BiLi2KS4 (I-42m, tetragonal)
functional: optB86b-vdW
remark: doubtful: it includes the strain energy of another functional's geometry
formation energy: -0.87 eV per atom

TaZrPb2O6 (R3m, rhombohedral)
functional: AM05
V/N: 13.8 A^3/atom